First-principles data

formula; symmetry; system; functional; remark; solute–vacancy binding enthalpy at 0 K (positive when the pair is bound) [eV]
cubic AuAl2; Fm-3m; Ge diffusing by the vacancy mechanism, on Al's site, paired with a vacancy of Al; RPBE on r2SCAN geometries; not checked against measurements; 0.29
tetragonal Ti2CN; I4_1/amd; Ti-vacancy-assisted migration of Ti-site Sn, an ordered alloy; optB86b-vdW on r2SCAN geometries; not checked against measurements; 0.30
hexagonal MoC; P-6m2; In diffusing by the vacancy mechanism, on Mo's site, paired with a vacancy of Mo; PBEsol on r2SCAN geometries; "not checked against measurements; the host rearranges differently round the pair and the lone vacancy"; 1.16
cubic NbC; Fm-3m; Li diffusing by the vacancy mechanism, on Nb's site, paired with a vacancy of Nb; RPBE on r2SCAN geometries; "not checked against measurements; the ideal crystal is unstable in this method; may not be converged with the cell's size"; -0.25
trigonal Ni2Al3; P-3m1; K diffusing by the vacancy mechanism, on Al's site, paired with a vacancy of Al; optB86b-vdW on r2SCAN geometries; "not checked against measurements; the host rearranges differently round the pair and the lone vacancy"; 3.28
TiSi2; Cmcm; Sb migration by the vacancy mechanism, on Si's site, paired with a vacancy of Si, axes a < c < b; PBEsol on r2SCAN geometries; not checked against measurements; 0.80
hexagonal MoP; P-6m2; Nb diffusing by the vacancy mechanism, on Mo's site, paired with a vacancy of Mo; RPBE on r2SCAN geometries; "not checked against measurements; a structure wasn't relaxed in its final electronic state"; 0.01